Calculated properties

| Compound | Space group | Functional | Result |
|---|---|---|---|
| CoCePN | #129 | r2SCAN+rVV10 | ρ 7.43 g/cm3; cohesive energy of the solid 5.74 eV per atom; total DOS at the Fermi energy 0.742 per eV per atom |
| Al8Fe4Hf | #139 | DFT-r2SCAN | ρ 5.64 g/cm3; energy above the lowest-energy combination of other phases -38 meV atom⁻¹; cohesive energy of the solid 4.49 eV per atom; total DOS at the Fermi energy 0.41 per eV per atom |
| SrNbN2 | Pmmn | DFT-r2SCAN | ρ 5.72 g/cm3; cohesive energy of the solid 5.67 eV per atom; total DOS at the Fermi energy 0.30 per eV per atom |
| Ni4Cu | R-3m | DFT-PBEsol | ρ 9.40 g/cm3; energy above the lowest-energy combination of other phases 11 meV atom⁻¹; total DOS at the Fermi energy 1.50 per eV per atom |